Computed values

V_O–H complex near the a-HfO2/a-Al2O3 interface, 0.9 Å into the amorphous HfO2 from interface 1; HSE06 (remark: one site in one model; a metastable level; its depth differs with its charge; this method missed its lab check); transition level above valence band of amorphous HfO2 (0/-1): 4.11 eV
near-interfacial V_O defect containing 2 added H atoms, a-HfO2 on a-SiO2, 2.7 Å into the amorphous HfO2 from interface 1; HSE06 (remark: one site in one model; a metastable level; the passivant doesn't stay bonded at the defect; this method missed its lab check); transition level above valence band of amorphous HfO2 (+4/+3): 3.93 eV; transition level above valence band of amorphous HfO2 (+3/+2): 1.33 eV